Simulation summary

Ti3C2N (P-3m1), on the lattice of Zr3C2N by DFT-PBEsol => average DOS within approximately ±0.2 eV of the Fermi level 0.305 states/eV per atom, polarization-averaged intraband plasma energy 4.064 eV, free-carrier plasma energy in the ab plane 4.431 eV, ħω_p,c 3.207 eV, directionally averaged resistivity–mean free path product 15.45 10⁻¹⁶ Ω m², basal-plane ρλ 13.05 10⁻¹⁶ Ω m²
RaCd2Sb2 (P-3m1, #164) by SCAN => average DOS within approximately ±0.2 eV of the Fermi level 0.045 states/eV per atom
BaMgAuAg (R3m, #160) by DFT-PBEsol => average DOS within approximately ±0.2 eV of the Fermi level 0.507 states/eV per atom, average vF 5.861 10⁵ m/s, Voigt–Reuss–Hill shear modulus 19.89 GPa, Young's modulus (Voigt–Reuss–Hill average) 51.51 GPa, C11 83.80 GPa, C12 36.98 GPa
Pt2B (Pnnm, #58) by SG4 => average DOS within approximately ±0.2 eV of the Fermi level 0.248 states/eV per atom